Computed values

formula, symmetry, case, theory, remark, quadrupole coupling eQVzz/h of ⁵⁵Mn [MHz]
zinc-blende SiGe, F-43m, "Mn on Si's site, an ordered alloy, charge 0, spin 3/2, about C3v symmetry, nucleus: Mn with 4 Ge at 2.45 to 2.51 Å, part of the defect and with the most spin", r2SCAN on HSE06 geometries, "not checked against measurements; may be spin-contaminated; sensitive to the k-mesh; rough, as it's sensitive to the k-mesh", -56.4